Simulation summary

## monoclinic Y₃Co₂Sn₃ in C2/m
SG4 results
computed electronic band gap: 0.00 eV

## WNiSi, (001) surface slab, ca. 10 Å thick, in the ordered crystal's own setting, outermost W sites occupied by Co
PBEsol results
computed electronic band gap: 0.00 eV